With ωB97X-D3(BJ), we obtain for gaseous InH(OEt)⁺ (singlet, cation of: ethoxohydridoindium) a Hirshfeld charge on In of 1.02 e, a Hirshfeld charge of the lone H atom attached to the central In atom of 0.01 e and a Hirshfeld group charge q(OEt) of -0.02 e.
With ωB97M-V//ωB97X-D3(BJ), we obtain for the gas-phase dissociative electron attachment e⁻ + MoO2Cl(NEt2) → MoO2Cl⁻ + NEt2 (remark: not checked against measurements; a ground state's spin is unsure) a thermochemical threshold E$_{th}$(0 K) of 0.99 eV.
With DFT (PBEsol), we obtain for orthorhombic HfO$_{2}$ (space group Pbca, antipolar) (clamped to the polar phase's (011) plane at -2% biaxial strain, in its own lowest orientation) (remark: not checked against measurements) a total energy relative to the ferroelectric orthorhombic (Pca2_1) film of -20.5 meV per formula unit.
With HSE06 hybrid DFT, we obtain for interstitial H near the interface of amorphous Al2O3 on amorphous SiO2 (4.9 Å into the amorphous Al2O3 from interface 2, bonded to 1 O at charge +1, bonded to 2 Al at charge -1) (remark: one site in one model; a metastable level; includes a wider rearrangement of the stack; the H stays a proton, with its electrons on the stack's own atoms; not converged with the cell's size; this method missed its lab check; includes rebonding) a mass-weighted structural difference between the equilibrium geometries in charge states 0 and -1 of 17.2 amu^½ Å.
Calculations on a C atom (in CH3S; bonded to 3 H and S) of reacted MeSH (split into CH3S (on Co) and H (on Co)) on clean Co(0001) (coverage 1.19 per nm²) with r2SCAN+rVV10 (remark: other products may be lower) yield a bond distance R(C–H) of 1.09 Å, a bond distance R(C–S) of 1.83 Å and a height relative to the topmost heavy atom of the surface before adsorption of 3.5 Å.
Calculations on an O atom (bonded to H and C, and to Si of the surface) of intact adsorbed BuOH on dried a-SiO$_{2}$ with strained, exposed Si atoms and 1.4 free OH groups per nm² (coverage 0.69 per nm²) with r2SCAN ΔSCF on r2SCAN+rVV10 geometries (remark: its lab check passed, but had no case like this; one small patch, and a learned potential made the glass; the surface is metastable, as it has a lower form) yield an O 1s core-level binding energy (CLBE, from the surface's pre-adsorption vacuum level, aligned to one measured peak) of 541.03 eV, an O 1s CLS relative to the substrate component of 2.86 eV, an initial-state contribution to the substrate-referenced oxygen 1s binding-energy shift of 2.67 eV and a final-state relaxation term in BE(O 1s) − BE(substrate O 1s) of 0.19 eV.
With PBE0-D3(BJ)//ωB97X-D3(BJ), we obtain for the loss of SH from Y(SH)$_{3}$ to give Y(SH)$_{2}$ in the gas phase (remark: not checked against measurements) a BDE(0 K) of 4.04 eV.
Calculations on the reaction [C7H5O]* + HfCp(NMe2)3 → NMe2* + [C7H5O]Hf(C5H5)(NMe2)2* (HfCp(NMe2)3 = (cyclopentadienyl)tris(dimethylamido)hafnium) at a full inhibitor layer of benzaldehyde (bound by benzaldehyde → C7H5O* + ½ H2; 2.5 per nm²), less one molecule per cell, on clean Ru(0001) (1.57 nm² cell) with rev-vdW-DF2//r2SCAN+rVV10 (remark: not checked against measurements) yield a reaction energy to the adsorbed products, relative to the separated reactants of -1.12 eV.
With RPBE, we obtain for an ordered alloy formed by replacing 1 out of every 16 Si atoms with Sn in Si (space group #227) (neutral Si15Sn cell of symmetry F-43m, in tension along [111], other stresses relaxed) a Cauchy stress at 1% tensile strain of 1.58 GPa, a Cauchy stress at 2.5% tensile strain of 3.88 GPa, a Cauchy stress at 5% tensile strain of 7.43 GPa, a Cauchy stress at 7.5% tensile strain of 10.5 GPa, a Cauchy stress at 10% tensile strain of 13.1 GPa and a Cauchy stress at 12.5% tensile strain of 15.0 GPa.
Calculations on the gas-phase reaction ScCp2Me → ScCp2 + Me with PBE0-D3(BJ) (remark: not checked against measurements) yield a bond dissociation energy at 298 K (as an enthalpy) of 246.9 kJ/mol and a ΔrS(298 K, 1 bar) of 162 J/(mol K).
Calculations on cubic rocksalt (B1) GaN with magnesium and silicon substituting 25% and 25% of the cations, respectively (stress-free, one quasi-random Ga24Mg12Si12N48 cell) with HSE06 on r2SCAN+rVV10 geometries (remark: the same calculation in r2SCAN+rVV10 missed its lab check) yield a relative energy with respect to the wurtzite phase of 625.1 meV per formula unit.
With HISS, we obtain for $\mathrm{Cr_{Si}}$ in β-Si$_{3}$N$_{4}$ (net spin 3 μB at charge -1 and 4 μB at charge -2) (remark: such barriers missed their lab check, and real ones can be far lower) a classical electron capture barrier at charge -1 from the configuration coordinate diagram of 0.57 eV and a non-radiative electron-capture barrier by Marcus theory, starting from charge state -1 of 0.49 eV.
With rev-vdW-DF2, we obtain for an ordered monolayer of the carboxylic acid C5H10O2 (R-COOH → RCOO* + H*, R = butyl, H* on a surface anion) on unmodified WO$_{3}$(001) in the monoclinic phase (remark: not checked against measurements; a small difference, which magnifies errors; at one density or more, protons moved, so the layer isn't quite the equation's product) an incremental reaction energy per added molecule (1.84 → 3.69 nm⁻², negative if exothermic) of -1.4 eV.
With harmonic transition-state theory on rev-vdW-DF2, we obtain for the reaction Mo(C$_{6}$H$_{6}$)* → Mo* + C$_{6}$H$_{6}$* on Si-terminated tetragonal MoSi$_{2}$(112) (remark: this method missed its lab check on barriers; only an estimate, as no saddle converged) a lg(k$_{fwd}$/s⁻¹) at 200 °C of -8.8, a lg(k$_{fwd}$/s⁻¹) at 300 °C of -4.8, a lg(k$_{fwd}$/s⁻¹) at 400 °C of -2.0 and a base-10 logarithm of the per-site reverse rate constant in s⁻¹ at 300 °C and unit coverages of 10.5.
Calculations on gaseous FeMe (name: methyliron) with ωB97X-D3(BJ) yield a r(Fe-C) of 1.968 Å.
Calculations on an O vacancy in amorphous In-Ga oxide (In:Ga = 3:1) (180-atom sample no. 8, Fermi level at the conduction band minimum, against ½O2) with DD-PBE0 (remark: a learned potential made the glass; not checked against measurements; the highest saddle's energy is only estimated; corrected for the glass's own relaxation) yield a formation energy of the most stable site plus percolation barrier for migration, charge +2 of 3.39 eV.